r2SCAN gives an O atom (bonded to 1 Ga and 3 Zn; 2.95 Å from the defect) at interstitial H (charge -1; as a hydroxyl; nearest metals Zn at 2.3 Å, Zn at 2.3 Å, Zn at 2.6 Å, Zn at 2.7 Å and In at 2.8 Å) in non-crystalline In–Ga–Zn oxide with [In]:[Ga]:[Zn] = 1:3:6 (remark: not checked against measurements; a learned potential made the glass; metals trap two of the electrons, and in HSE06 such forms are almost never as stable as charge +1; without the cell's charged background, about 0.2 eV higher per unit of positive charge; with the core hole its sign may differ) an O 1s BE shift (initial state only) vs. mean O BE of the defect-free film of 0.45 eV and a defect-induced initial-state shift in the O 1s binding energy of the same atom of 0.15 eV.
rev-vdW-DF2 predicts that an ordered monolayer of the phosphonic acid C8H19O3P (R-PO(OH)2 → RPO3* + H2, R = octyl) on clean (110) facet of NiAl (3.46 molecules per nm², 2 per cell) (remark: this kind of calculation missed its lab check; such tilts were far too large; the molecules pull a cation off the surface, and may etch it) has an average tail tilt angle from the surface normal of 49 °.
harmonic transition-state theory on RPBE//rev-vdW-DF2 predicts that the dissociation of adsorbed HCOOH to adsorbed HCOO and H on Ir(111) with 1.9 preadsorbed acetylacetonate ligands per nm² (1.61 nm² cell, acac: acetylacetonate) (remark: any barrier to entering the layer is left out) has a log10 of the probability of reaction per impinging gas molecule at 300 °C, provided the layer does not block it of -5.2.
r2SCAN+rVV10 gives a surface O atom (bonded to 2 Hf, and to Hf of the adsorbate; 0.5 Å below the adsorbate-free surface's top heavy atom; one of 2 alike) beside the adsorbed product of the step O-H* + (O)2HfCl2* → (O)3HfCl* + HCl (earlier: HfCl4 binds at O-H and loses Cl as HCl, then the grafted group loses Cl as HCl to another O-H) on hydroxylated monoclinic HfO2(001) surface (7.6 bridging OH/nm²) (coverage 0.95 per nm²) (remark: the product may have lower forms) a min. O-Hf bond distance of 2.09 angstrom, a d_max(O–Hf) of 2.12 angstrom and an O(surface)-Hf(adsorbate) bond distance of 2.07 angstrom.
rev-vdW-DF2 predicts that Fe adatom on free-standing monolayer 2H-MoSe2 (remark: the same atoms are lower as another defect; such values missed their lab check) has a transition level ε(0/-1) measured from the VBM of 1.91 eV, a transition level ε(0/-1) measured down from the CBM of -0.42 eV and an absolute (0/-1) transition level (vacuum level = 0) of -3.62 eV.
r2SCAN on HSE06 geometries predicts that a complex of a Zr substitutional on Si and a P substitutional on Si in α-quartz silicon(IV) oxide (charge 0, spin 1/2, about C1 symmetry, nucleus: O with 1 P at 1.60 Å and 1 Si at 1.63 Å, 1.6 Å from the atom with the most spin) (remark: this charge is never the stable one; in a test radical the isotropic part was over 25% off the all-electron value) has a ¹⁷O isotropic hyperfine coupling constant of -43.5 MHz and an anisotropic part b of the ¹⁷O hyperfine interaction (A∥ = a_iso + 2b) of -5.44 MHz.
binary-encounter-Bethe (BEB) theory on G0W0 levels//ωB97X-D3(BJ) gives gaseous OsO4 (name: osmium tetroxide) (remark: not checked against measurements) a peak electron-impact TICS of 9.98 Å² and a position of the maximum in the electron ionisation cross-section of 98 eV.
ωB97X-D3(BJ) predicts that the first-order saddle point on the gas-phase ligand-exchange pathway from Ga(CH3)3 + SiF4 to Ga(CH3)2F + SiF3CH3 (singlet path) has an imaginary frequency magnitude of 52 cm^-1 and a Hirshfeld partial charge summed over the first reactant's atoms of 0.32 e.
HSE06 ΔSCF on r2SCAN geometries predicts that an O atom (neighbours Ga at 1.83 Å (which has 4 O), Zn at 2.01 Å (4 O), In at 2.11 Å (4 O); 2.61 Å from the defect) at an O vacancy holding one H (charge -1; as H on metal; the missing O was bonded to 1 In, 1 Ga and 1 Zn; nearest metals Ga at 1.7 Å, Zn at 1.7 Å, In at 2.4 Å, Ga at 2.6 Å and In at 2.9 Å) in amorphous InGaZnO4 (remark: not checked against measurements; a learned potential made the glass; it may ionize in a larger cell; metals trap two of the electrons, and in HSE06 such forms are almost never as stable as charge +1; without the cell's charged background, about 0.2 eV higher per unit of positive charge) has an O 1s chemical shift in binding energy, referenced to the average of all O sites in the defect-free film of 0.06 eV.
HISS gives N-on-O substitutional defect near the amorphous HfO2/amorphous SiO2 heterointerface (1.3 Å into the amorphous HfO2 from interface 1, at a site bonded to 3 Hf, Fermi level at the VBM of amorphous HfO2, against N2 molecules and O2 molecules) (remark: one site in one model; a nearby site is lower; a lower state of another sort isn't counted; includes a wider rearrangement of the stack; not converged with the cell's size; not checked against measurements) a defect formation energy in charge state +4 of -3.95 eV.
r2SCAN ΔSCF on r2SCAN+rVV10 geometries predicts that a C atom (in C2H5Zn; bonded to 2 H, C and Zn) of reacted ZnEt2 (split into C2H6OZn (with OH from the slab, on O) and C2H5 (on Ge)) on Ge(100)-(2×1) with every dimer capped by one OH and one H, the OH groups aligned on one side of the row (coverage 0.78 per nm²) (remark: its lab check passed, but had no case like this; other products may be lower) has a BE(C 1s) relative to E_vac of the surface prior to adsorption (single-line experimental calibration) of 288.35 eV.
r2SCAN predicts that vacancy-assisted Be migration in niobium subnitride (Nb2N) (No. 162) (on Nb's site, paired with a vacancy of Nb, rich limits set by the pure elements or spontaneous vacancies, ignoring other compounds) (remark: this method missed its lab check; diffusion in real samples may be far faster) has a Nb-rich activation energy for diffusion via equilibrium vacancies of 5.26 eV and a N-rich activation energy for diffusion via equilibrium vacancies of 3.68 eV.
PBEsol on r2SCAN geometries gives a Pd substitutional on Ta in tantalum(III) nitride (TaN) (No. 187) (rich limits set by the pure elements or spontaneous vacancies, ignoring other compounds) (remark: not checked against measurements) a dissolution energy of Pd from bulk Pd (Ta-rich) of 3.92 eV and a dissolution energy of Pd from bulk Pd (N-rich) of 1.25 eV.
optB88-vdW//rev-vdW-DF2 predicts that the reaction Ni(dmap)* → Ni(CH3N(CH3)CH2C(CH3)O)* + H* on Al-terminated Ni2Al3(10-11) (dmap: 1-dimethylamino-2-propoxide) (remark: the same calculation in rev-vdW-DF2 missed its lab check) has an activation barrier relative to the adsorbed reactant of 1.47 eV.
r2SCAN predicts that a Zn atom (bonded to 4 O; to 5 O without the defect; 3.49 Å from the defect) at interstitial H (charge -1; as a hydroxyl; nearest metals In at 2.6 Å, In at 2.6 Å, In at 2.7 Å, In at 2.8 Å and In at 3.1 Å) in amorphous In-Ga-Zn oxide (In:Ga:Zn = 10:1:1) (remark: such values missed their lab check; a learned potential made the glass; it may ionize in a larger cell; metals trap two of the electrons, and in HSE06 such forms are almost never as stable as charge +1) has an electric quadrupole interaction constant C_Q(⁶⁷Zn) of -23.6 MHz and a η (EFG) of 0.43.
DD-r2SCAN gives Fe on Ga's site next to Mg on Ga's site in β-Ga2O3 (C2/m) (in its lowest form at each charge) (remark: the supercell may bias an open shell's anisotropy; not checked against measurements) a lowest principal value of the elastic dipole tensor for q = +1, EF = E_VBM (positive = expansive) of -1.5 eV, an intermediate principal value of the force dipole tensor (elastic dipole, positive for dilation of the crystal) in the +1 charge state, EF at the valence band top of -0.4 eV and a P1 in the +1 charge state for EF = Ev (elastic dipole principal values ordered P1 ≥ P2 ≥ P3, positive for dilatation of the crystal) of 0.3 eV.